| crystal | space group | case | method | remark | result | lab value |
|---|---|---|---|---|---|---|
| FrSnAs(101̄0) surface | P6₃mc | 14.6 Å slab | PBEsol | - | work function 3.0 eV | - |
| Ba₂ZrFeO₆ | Fm3̄m | point defect Rb_{Ba}, 1/6 substitution | PBEsol | - | density of states within about 0.4 eV of the Fermi level 0.286 states/eV per atom; spin polarisation near the Fermi level -94.99 %; net spin moment of the cell 7 μB; largest spin moment on one atom 1.820 μB | - |
| Rb₂NaScBr₆ | I4/m | point defect I_{Br} (2-fold site), 1/30 substitution | PET-OMat-S (machine-learned potential) | - | substitution energy 0.7 eV | - |
| FePdSb4 | P21/c | (001) surface, 12.8 Å film | PBEsol | - | density of states within about 0.2 eV of the Fermi level 0.549 states/eV per atom | - |
| MoCr | - | (110) slab, ca. 10 Å thick | PBEsol | - | lattice constant a 2.984 Å; lattice constant b 4.219 Å; mean distance to the nearest neighbour 2.518 Å; height between the outermost atoms 8.404 Å | - |
| LaTaN₂O | Pmc2₁ | point defect V_{Ta}⁰, calculated in a cell of 40 atoms | DD-r2SCANH | doubtful: the run may have ended in a false, metastable or unconverged electronic or spin state | calculated widest gap near the Fermi level 0.540 eV; calculated gap between filled and empty levels 0.540 eV; net spin moment of the cell 1 μB; largest spin moment on one atom 0.779 μB | undoped LaTaN2O (perovskite): optical gap 2.0 eV (powder, from absorption onset wavelength, diffuse reflectance) |
| TaW₇ | Pm3̄ | point defect Mn_{W} (14-fold site), 1.79% Mn substitution | r2SCAN | - | lattice constant a 5.073 Å; mean distance from the doped site to its 14 nearest neighbours 2.928 Å; change in volume per atom -0.434 % | - |
| PbClBr | Pnma | point defect Sn_{Pb}, 1/8 substitution | r2SCAN+rVV10 | - | substitution energy 0.8 eV | - |
| YInGeS₄ | P2₁ | point defect Y_{In}⁰, calculated in a cell of 28 atoms | HSE06 | - | calculated widest gap near the Fermi level 1.790 eV; calculated gap between filled and empty levels 1.790 eV | - |
| K₂Li₃AgV₂O₈ | P4̄ | - | r2SCAN | - | energy of formation -2.3 eV/atom | - |
| δ-Al3Ni2 | P-3m1 | As substituting for Al (11-fold site), 1 in 18 | LDA | - | density of states within about 0.4 eV of the Fermi level 0.274 states/eV per atom | - |
| ZnAl6SnN8 | P-42m | Ga substituting for Al (site 3 of 3), 1 in 12 | evGW0@r2SCAN | - | calculated widest gap near the Fermi level 3.573 eV; calculated gap between filled and empty levels 3.573 eV | - |
| Bi₅Sb₃O₁₄ | P1̄ | - | HSE06 | doubtful: it includes the strain energy of another functional's geometry | energy of mixing from Bi4O7 and Sb4O7 in the P-1 structure -46.48 meV/atom | - |
| Bi2Pd | Fm-3m | - | MS-B86bl | - | density of states within about 0.4 eV of the Fermi level 0.381 states/eV per atom | - |
| Pt₃Cu₁₆Au₂Zn₃ | C2 | pair in the far arrangement | r2SCAN+SOC | doubtful: it includes the strain energy of another functional's geometry | interaction energy of the pair (negative for attraction) -0.049 eV | - |
| SrAuAg | P6̄m2 | - | PBEsol | without LO-TO splitting | top optical phonon 144 cm-1 | - |